{"formula": "otherwise hydrogen-terminated Si(001) 2x1 surface", "case": "reaction SbCl3(g) → SbCl2* + Cl* (dissociative adsorption) at the two atoms of one dimer (bare Si and bare Si), 2.36 nm² cell", "xc": "r2SCAN+rVV10", "remark": "not checked against measurements", "pre-reaction adsorption energy, negative when bound [eV]": -0.54, "product energy referenced to the separated reactants [eV]": -2.93}
{"formula": "amorphous SiO2 with 4.1 OH per nm²", "case": "etch step (*O)2SiF2 + H2O(g) → (*O)SiF2(OH) + *OH (H2O breaking the Si-O back bond; once the site has reacted with 1 HF), at a site where one Si atom starts bonded to F at 1.57, F at 1.57, O at 1.61, O at 1.61 Å, 1.45 nm² cell", "xc": "RPBE//r2SCAN+rVV10", "remark": "not checked against measurements; one patch of a glass that a learned potential made; one site of one small amorphous model; the surface is metastable, as it has a lower form", "binding energy of the reactant on the surface before reaction (negative if bound) [eV]": -0.40, "energy of reaction, separated reactants to product [eV]": -0.13, "best-site reaction energy, ΔE_r, with the separated reactants as the zero of energy [eV]": -0.48}